We ran r2SCAN+rVV10 on WAg$_{2}$Br$_{6}$ (space group R-3) (+1.5% (0001) biaxial strain) and found that its strain normal to the (0001) plane is -1.052 %. When In3GeN (space group Pm-3m) (at 12 GPa) is calculated with r2SCAN+SOC, the volume is 18.0 Å³ per atom. When AuCuSc$_{3}$ (space group P2/m) is calculated with SCAN (remark: doubtful: it includes the strain energy of another functional's geometry), the formation energy is -0.52 eV per atom. When MoSe2 (space group C2/m) (+0.75% biaxial strain in the (100) plane) is calculated with r2SCAN+rVV10, the volume is 21.2 Å³ per atom. When Ga$_{5}$In$_{2}$PSb$_{6}$ (space group R3m) (+3.6% [0001] uniaxial strain) is calculated with r2SCAN, the lattice constant a is 4.329 Å, the lattice constant c is 77.70 Å, the density is 5.293 g/cm³, the mean distance to the nearest neighbour is 2.653 Å, the shortest distance from In to its first shell of neighbours is 2.771 Å and the longest distance from In to its first shell of neighbours is 2.887 Å. When InTi$_{3}$ (space group Cmcm) is calculated with PBEsol, the calculated band gap is 0.00 eV. When Y2Co5As2 (space group P4/mmm) is calculated with PBEsol, the formation energy is -0.37 eV per atom. We ran r2SCAN on Ni$_{2}$Pt$_{3}$Ir$_{5}$ (space group Cm) (ordered, space group Cm, 50% unlike pairs) and found that its volume is 13.9 Å³ per atom. When Hf3Si2 (space group P4/mbm) is calculated with optB86b-vdW, the density of states within about 0.2 eV of the Fermi level is 0.718 states/eV per atom. We ran sX-LDA on AuAg$_{3}$C$_{4}$N$_{4}$S$_{4}$ (space group P1) and found that its calculated band gap is 3.32 eV. We ran PET-OMAD-S (machine-learned potential) on CGe$_{13}$Si$_{2}$ (space group P3m1) and found that its shear modulus (Hill average) is 42.39 GPa, its Young's modulus (Hill average) is 106.5 GPa, its elastic constant C11 is 129.9 GPa, its elastic constant C12 is 47.63 GPa, its elastic constant C13 is 35.78 GPa and its elastic constant C33 is 158.0 GPa. We ran GFN1-xTB (tight binding) on In₆GaAlN₈ (space group P3m1) (biaxially strained by +2.4% in the (0001) plane) and found that its volume is 16.5 Å³ per atom. We ran r2SCAN on RhPd$_{2}$Fe (space group I-4m2) (remark: doubtful) and found that its volume is 14.1 Å³ per atom. When Zn$_{5}$Gd (space group P6/mmm) is calculated with PBEsol, the net magnetic moment is 1.18 μB per atom. We ran LDA on PtUSb (space group P6$_{3}$/mmc) (remark: doubtful: this method may have relaxed the cell to another structure than the given one) and found that its volume is 19.4 Å³ per atom. When VMoHfTe$_{6}$ (space group P3m1) is calculated with r2SCAN+rVV10, the formation energy is -0.47 eV per atom. We ran PET-MAD-S 1.6 (machine-learned potential) on Cd$_{5}$Mg$_{2}$Te$_{7}$ (space group R3m) and found that its elastic constant C44 is 9.05 GPa, its Poisson's ratio (Hill average) is 0.371, its longitudinal speed of sound in a polycrystal is 3.146 km/s, its transverse speed of sound in a polycrystal is 1.426 km/s and its elastic Debye temperature is 146.7 K. We ran DD-RSH-CAM on GaNbF8 (space group Amm2) (on the lattice of InNbF8) and found that its calculated smallest direct gap is 9.121 eV and its median energy of the optical transitions is 16.32 eV. We ran SevenNet-l3i5 (machine-learned potential) on PdCsO$_{6}$I (space group P312) and found that its volume is 18.4 Å³ per atom. When Sn4GeTe5 (space group I4) (+2% biaxial strain in the (001) plane) is calculated with PBEsol (remark: doubtful: the gap is so narrow that the bands may be inverted), the mean electron effective mass is 0.13 electron masses. When ScCa$_{2}$SbO$_{6}$ (space group P4/mmm) is calculated with r2SCAN, the density is 4.456 g/cm³, the mean distance to the nearest neighbour is 2.097 Å, the lattice constant a is 3.996 Å, the lattice constant c is 8.000 Å and the mean distance from the Sb site to its 6 nearest neighbours is 1.969 Å. When Cr$_{4}$BC (space group I422) is calculated with PBEsol, the volume is 8.9 Å³ per atom. When CoTaScSi$_{2}$ (space group C2/m) (at 8 GPa) is calculated with BEEF-vdW, the density of states within about 0.2 eV of the Fermi level is 0.655 states/eV per atom. When ordered Sn$_{0.25}$Ge$_{0.75}$S (space group R-3m) is calculated with HSE06 (remark: doubtful: it includes the strain energy of another functional's geometry), the formation energy is -0.14 eV per atom.